{"compound": "Mn2CoSn", "space_group": "F-43m", "system": "+1% biaxial strain in the (111) plane", "method": "r2SCAN meta-GGA", "remark": "doubtful: the run may have ended in a false, metastable or unconverged electronic or spin state", "spin polarization near E_F [%]": 67.96, "maximum spin magnetic moment on a single atom [μ_B]": 3.926}